{"formula": "In₆CN₂", "sg": "C2/m", "xc": "optB88-vdW", "DOS within ~0.2 eV of EF [states/eV per atom]": 0.238}
{"formula": "titanium chromium silicide (Ti₂CrSi₆)", "sg": "C222", "xc": "DFT-r2SCAN", "DOS within ~0.2 eV of EF [states/eV per atom]": 0.333}
{"formula": "niobium tungsten molybdenum selenide (NbWMoSe₆)", "sg": "Cm", "case": "-3% biaxial strain in (010), no Poisson relaxation", "xc": "HSE12", "DOS within ~0.2 eV of EF [states/eV per atom]": 0.296}
{"formula": "titanium chromium sulfide (Ti₄CrS₄)", "sg": "I4/m", "case": "same cell size and shape as V₄CrS₄", "xc": "DFT-PBEsol", "DOS within ~0.2 eV of EF [states/eV per atom]": 0.401}
{"formula": "Zr₃S₄Te₂", "sg": "P3m1", "case": "at a pressure of 6 GPa", "xc": "rev-vdW-DF2", "DOS within ~0.2 eV of EF [states/eV per atom]": 0.292}
{"formula": "HfIr₅Al₄ intermetallic", "sg": "P4/mmm", "xc": "BLYP", "DOS within ~0.2 eV of EF [states/eV per atom]": 0.225}
{"formula": "Ag2InBi3", "sg": "Amm2", "case": "+1% biaxial strain in the (001) plane", "xc": "DFT-PBEsol", "DOS within ~0.2 eV of EF [states/eV per atom]": 0.424, "E_strain [meV per atom]": 1.007, "mean in-plane normal stress in the tension-positive convention [GPa]": 0.637}
{"formula": "neptunium(IV) fluoride", "sg": "I4₁/amd", "xc": "DFT-PBEsol", "remark": "doubtful", "DOS within ~0.2 eV of EF [states/eV per atom]": 1.277, "spin polarisation near the Fermi level [%]": 100}
{"formula": "Pd₃TeSSe₄", "sg": "P3m1", "case": "under biaxial strain of +1.5% in the (0001) plane", "xc": "HSE06+D3(BJ)", "DOS within ~0.2 eV of EF [states/eV per atom]": 0.319}
{"formula": "Nb2CuCS2", "sg": "P3m1", "xc": "DFT (LDA)", "DOS within ~0.2 eV of EF [states/eV per atom]": 0.292}
{"formula": "Nb₂Mo₂CN₃", "sg": "P3m1", "xc": "revTPSS", "DOS within ~0.2 eV of EF [states/eV per atom]": 0.373}
{"formula": "Ca2NiAu3Ga4", "sg": "P-4m2", "case": "+2.4% biaxial strain in the (100) plane", "xc": "DFT-PBEsol", "DOS within ~0.2 eV of EF [states/eV per atom]": 0.497, "mean in-plane normal stress in the tension-positive convention [GPa]": 2.249}
{"formula": "cobalt rhodium fluoride (CoRhF₆)", "sg": "R-3", "xc": "DFT-r2SCAN", "DOS within ~0.2 eV of EF [states/eV per atom]": 0.612, "spin polarisation near the Fermi level [%]": -97.57, "maximum spin magnetic moment on a single atom [Bohr magnetons]": 3.017}
{"formula": "face-centered cubic gold", "case": "+1.5% biaxial strain in (111), no Poisson relaxation", "xc": "DFT (LDA)", "DOS within ~0.2 eV of EF [states/eV per atom]": 0.285, "average band velocity magnitude at EF [10⁵ m/s]": 13.36, "mean in-plane normal stress in the tension-positive convention [GPa]": 5.543}
{"formula": "TaNi2B4", "sg": "Immm", "case": "at 4.5 GPa", "xc": "DFT-r2SCAN", "DOS within ~0.2 eV of EF [states/eV per atom]": 0.364}
{"formula": "Cd3PbSe4", "sg": "Pm-3m", "case": "on the lattice of Cd3PbS4", "xc": "rSCAN", "DOS within ~0.2 eV of EF [states/eV per atom]": 0.121}